First-principles data

(0 0 1)-oriented monoclinic Li$_{2}$TeS$_{3}$ surface [#14] by r²SCAN => surface energy γ 0.2 J/m^2
Nb2Mn3Ni [P63/mmc], (11-22) surface by r²SCAN => surface energy γ 2.2 J/m^2
(3 0 1)-oriented orthorhombic P$_{4}$Se$_{5}$ surface [#33] by r2SCAN+D4 (remark: perhaps lowered by a distortion) => surface energy γ 0.1 J/m^2
(1 0 0)-oriented tetragonal Hf$_{2}$ZrGeO$_{8}$ surface [#121] by r2SCAN+rVV10 => surface energy γ 1.9 J/m^2
(1 1 2)-oriented tetragonal Th$_{3}$Al$_{2}$C$_{2}$ surface [#139] by r²SCAN => surface energy γ 1.3 J/m^2
(1 1 2)-oriented tetragonal ErCoIn$_{5}$ surface [#123], spin-unpolarized by r²SCAN => surface energy γ 0.9 J/m^2
rhombohedral barium hexafluorostannate (BaSnF6) [R-3], (10-10)-oriented surface by r2SCAN+rVV10 => surface energy γ 0.5 J/m^2
(0 0 1)-oriented triclinic NaHoCl$_{4}$ surface [#2] by r2SCAN+rVV10 => surface energy γ 0.3 J/m^2
Ta2V3B6 [Cmmm], (151) surface by r²SCAN => surface energy γ 3.3 J/m^2
(2 1 1)-oriented cubic Ti$_{3}$Zn$_{2}$O surface [#213] by r²SCAN => surface energy γ 2.0 J/m^2
(10$\bar{1}$2)-oriented CaAl2Si2-type BaMg$_{2}$As$_{2}$ surface by r²SCAN => surface energy γ 0.7 J/m^2
Nb6Sn5 [Immm], (110) surface by r²SCAN => surface energy γ 1.5 J/m^2
(2 1 0)-oriented orthorhombic ZrCuSn surface [#62] by r²SCAN => surface energy γ 1.5 J/m^2
(2 0 $\bar{1}$)-oriented monoclinic MgSiAsP surface [#9] by r2SCAN+rVV10 => surface energy γ 0.9 J/m^2
SnBi4Po7 [P-3m1], (10-13) surface by r2SCAN+rVV10 => surface energy γ 0.4 J/m^2
(3 3 1)-oriented cubic Ti$_{2}$CoNi surface [#225] by r²SCAN => surface energy γ 2.2 J/m^2
ThCo2Ni3 [Cmmm], (100) surface by r²SCAN => surface energy γ 2.1 J/m^2
(0 0 1)-oriented tetragonal CaNi$_{2}$As$_{2}$ surface [#139], spin-unpolarized by r²SCAN => surface energy γ 0.9 J/m^2
ScSbTe3 [R3m], (01-18) surface by r2SCAN+rVV10 => surface energy γ 0.5 J/m^2
(1 0 $\bar{1}$)-oriented monoclinic K$_{3}$HP$_{2}$O$_{6}$F$_{2}$ surface [#9] by r²SCAN (remark: perhaps lowered by a distortion) => surface energy γ 0.5 J/m^2
(1 0 0)-oriented orthorhombic SrFeSbO$_{5}$ surface [#55] by r2SCAN+U => surface energy γ 0.8 J/m^2
Ba2CaB6O12 [R-3], (01-15) surface by r2SCAN+rVV10 => surface energy γ 0.6 J/m^2
(1 0 0)-oriented cubic KCaCl$_{3}$ surface [#221] by r2SCAN+rVV10 (remark: perhaps lowered by a distortion) => surface energy γ 0.3 J/m^2
(3 0 1)-oriented tetragonal FeIrO$_{4}$ surface [#109] by r²SCAN => surface energy γ 1.4 J/m^2